Calculated properties

Q: What does transition-state theory with Eckart tunneling on ωB97M-V//ωB97X-D3(BJ) (ωB97X-V for some structures) give for the gas-phase reaction WCl5 + cyclo[OSiH2OSiH2OSiH2OSiH2] → W(OSiH2OSiH2OSiH2OSiH2Cl)Cl4 (second reactant: a molecular model of a siloxane ring of four Si; surface modeled: silica) (remark: not checked against measurements; strong spin-orbit coupling is left out)?
A: The decadic logarithm of the fraction of reactive collisions in the infinite-pressure limit at 100 °C is -9.9, the decadic logarithm of the fraction of reactive collisions in the infinite-pressure limit at 200 °C is -9.2, the decadic logarithm of the fraction of reactive collisions in the infinite-pressure limit at 300 °C is -8.6 and the decadic logarithm of the fraction of reactive collisions in the infinite-pressure limit at 400 °C is -8.2.